Computed values

At the VASP (PBEsol with hybrid band edges) level, AlN, doped with 10^16.2 cm⁻³ Mg and 10^19 cm⁻³ In, grown at 1400 °C with anion share 1 shows an acceptor level above the valence band maximum of 1.22 eV. At the VASP (PBEsol with hybrid band edges) level, gallium-doped GeO2 with a dopant concentration of 10^15 cm⁻³, annealed at 1000 °C after growth at 1200 °C, an anion share of 1 and a hydrogen partial pressure of 10^0 bar (remark: hydrogen from H2 or its compound with the anion, whichever gives it the lower chemical potential) shows an acceptor level above the valence band maximum of 0.178 eV. At the HSE06 defect energies with charge correction level, cubic (3C) SiC with aluminum doping of 10^16.5 cm⁻³, grown at 1200 °C and anion share 0.9 shows an acceptor level above the valence band maximum of 0.0999 eV. According to HSE (33% exact exchange) with charged-cell correction, SnSe containing 10^18.9 Na atoms/cm³, grown at 400 °C and anion richness 1 (0 = anion-poor, 1 = anion-rich) has an acceptor level above the valence band maximum of 0.00300 eV. According to HSE (33% exact exchange) with charged-cell correction, a solid solution of 24 mol% GaAs in GaP, Be-doped at a level of 10^18.5 cm⁻³, after growth at 950 °C with anion share 0.5 has an acceptor level above the valence band maximum of 0.0347 eV. At the HSE06 with PBEsol spin-orbit and vibrational shifts level, CuScO2:Mg (N_Mg = 10^20.5 cm⁻³, T_growth = 1100 °C, anion share = 1, Cu share = 1) shows an acceptor level above the valence band maximum of 0.256 eV. At the VASP (PBEsol with hybrid band edges) level, GeO2–SnO2 alloy (45% SnO2) doped with Al to 10^15.85 cm⁻³ and grown at 1000 °C, anion share 0.8 and a hydrogen partial pressure of 10^−4 bar (remark: hydrogen from H2 or its compound with the anion, whichever gives it the lower chemical potential) shows an acceptor level above the valence band maximum of 0.632 eV. According to HSE (33% exact exchange), SnS containing 10^20.11 Na atoms/cm³, grown at 500 °C and anion richness 1 (0 = anion-poor, 1 = anion-rich) has an acceptor level above the valence band maximum of 0.00140 eV. According to VASP (PBEsol), AlN with 50% GaN, doped with 10^19 cm⁻³ Mg, grown at 1400 °C with anion share 1 has an acceptor level above the valence band maximum of 0.235 eV. According to HSE (33% exact exchange) with charged-cell correction, lithium-doped ZnO with a dopant concentration of 10^17.8 cm⁻³, annealed at 1000 °C after growth at 1050 °C, an anion share of 0.97 and a hydrogen partial pressure of 10^0 bar (remark: hydrogen from H2 or its compound with the anion, whichever gives it the lower chemical potential) has an acceptor level above the valence band maximum of 0.499 eV. At the HSE (25% exact exchange, 33% in cubic BN) level, beryllium-doped BP with a dopant concentration of 10^19.6 cm⁻³, annealed at 600 °C after growth at 1050 °C, an anion share of 0.5 and a hydrogen partial pressure of 10^−1 bar shows an acceptor level above the valence band maximum of 0.0820 eV. According to HSE06 with charged-cell correction, WS2, doped with 10^20.6 cm⁻³ Nb, grown at 1100 °C with anion share 0.4 has an acceptor level above the valence band maximum of 0.177 eV. According to HSE (33% exact exchange) with Kumagai-Oba correction, AlAs with 40% GaAs, doped with 10^18 cm⁻³ Mg, grown at 520 °C with anion share 0.8 and 10^−3 bar of hydrogen, annealed at 350 °C has an acceptor level above the valence band maximum of 0.0522 eV. According to our DFT code (r²SCAN), CuInSe2:Mg (N_Mg = 10^19 cm⁻³, T_growth = 850 °C, anion share = 1, Cu share = 1) has an acceptor level above the valence band maximum of 0.0386 eV. According to VASP (PBEsol), Cu2O containing 10^19.3 Li atoms/cm³, grown at 700 °C and anion richness 1 (0 = anion-poor, 1 = anion-rich) has an acceptor level above the valence band maximum of 0.145 eV. According to HSE (25% exact exchange in Si, 33% in Ge), 750 °C-grown Ge with 10^20.15/cm³ Ga doping has an acceptor level above the valence band maximum of 0.00983 eV. According to our DFT code (r²SCAN), zinc-doped GaSb with a dopant concentration of 10^20.56 cm⁻³, annealed at 350 °C after growth at 700 °C, an anion share of 0.6 and a hydrogen partial pressure of 10^−3 bar has an acceptor level above the valence band maximum of 0.0106 eV and a log10 of the solubility limit in cm⁻³ of 20.77. According to HSE06 with PBEsol spin-orbit and vibrational shifts, Cu2O co-doped with 10^18.5 cm⁻³ Na and 10^20.5 cm⁻³ Ag and grown at 950 °C with an anion share of 1 has an acceptor level above the valence band maximum of 0.145 eV. At the HSE (33% exact exchange) with PBEsol spin-orbit shift level, CuBr, doped with 10^16.5 cm⁻³ Na, grown at 120 °C with anion share 1 shows an acceptor level above the valence band maximum of 0.238 eV. At the DFT code (r²SCAN) level, CuGaSe2:Zn (N_Zn = 10^16 cm⁻³, T_growth = 950 °C, anion share = 1, Cu share = 1) shows an acceptor level above the valence band maximum of 0.0408 eV. At the HSE (33% exact exchange) with charged-cell correction level, GaAs doped with beryllium (10^19.85 cm⁻³) and tellurium (10^18.8 cm⁻³) and annealed at 475 °C following growth at 1000 °C in 10^−1 bar of hydrogen with anion share 0.65 shows an acceptor level above the valence band maximum of 0.0205 eV. At the HSE (33% exact exchange) level, GaN with 2% AlN, doped with 10^15.2 cm⁻³ Mg, grown at 950 °C with anion share 1 and 10^0 bar of hydrogen, annealed at 950 °C (remark: hydrogen from H2 or its compound with the anion, whichever gives it the lower chemical potential) shows an acceptor level above the valence band maximum of 0.470 eV. According to VASP (PBEsol with hybrid band edges), cubic GaN, doped with 10^15 cm⁻³ Mg, grown at 750 °C with anion share 1 has an acceptor level above the valence band maximum of 0.127 eV. According to HSE06 with PBEsol spin-orbit and vibrational shifts, CuGaO2:Mg (N_Mg = 10^19.65 cm⁻³, T_growth = 600 °C, anion share = 0.67, Cu share = 1) has an acceptor level above the valence band maximum of 0.452 eV. At the HSE (33% exact exchange) defect calculations level, magnesium-doped GaP containing 30 mol% GaAs, with a dopant concentration of 10^18 cm⁻³, after growth in 10^−1 bar of hydrogen at 1000 °C and anion share 0.9 followed by annealing at 550 °C shows an acceptor level above the valence band maximum of 0.0337 eV. According to our DFT code (r²SCAN), zinc-doped GaAs containing 5 mol% GaP, with a dopant concentration of 10^16 cm⁻³, after growth in 10^−2 bar of hydrogen at 700 °C and anion share 0.2 followed by annealing at 500 °C has an acceptor level above the valence band maximum of 0.0233 eV and a supersaturation expressed as a chemical potential difference of -1.21 eV. At the VASP (PBEsol with hybrid band edges) level, a solid solution of 25 mol% MgSe in ZnSe, Li-doped at a level of 10^17.3 cm⁻³, after growth at 1000 °C with anion share 0.8 shows an acceptor level above the valence band maximum of 0.155 eV and a supersaturation expressed as a chemical potential difference of -0.792 eV. At the HSE (33% exact exchange) with charged-cell correction level, a solid solution of 41 mol% GaAs in GaP, Be-doped at a level of 10^19.12 cm⁻³, after growth at 920 °C with anion share 0.55 shows an acceptor level above the valence band maximum of 0.0315 eV. At the HSE (33% exact exchange) with charged-cell correction level, GaP, doped with 10^17.35 cm⁻³ Mg, grown at 1000 °C with anion share 0.75 shows an acceptor level above the valence band maximum of 0.0392 eV. At the HSE (33% exact exchange) level, AlN, doped with 10^16 cm⁻³ Mg, grown at 1400 °C with anion share 0.77 and 10^−6.5 bar of hydrogen (remark: hydrogen from H2 or its compound with the anion, whichever gives it the lower chemical potential) shows an acceptor level above the valence band maximum of 0.908 eV. According to HSE (33% exact exchange) with PBEsol spin-orbit shift, GaSb with 40% AlSb, doped with 10^18.2 cm⁻³ Be, grown at 400 °C with anion share 0.6 and 10^−3 bar of hydrogen, annealed at 350 °C has an acceptor level above the valence band maximum of 0.0184 eV. According to HSE (33% exact exchange) defect calculations, magnesium-doped InP containing 15 mol% AlP, with a dopant concentration of 10^18.3 cm⁻³, after growth in 10^−1 bar of hydrogen at 720 °C and anion share 0.75 followed by annealing at 550 °C has an acceptor level above the valence band maximum of 0.0534 eV.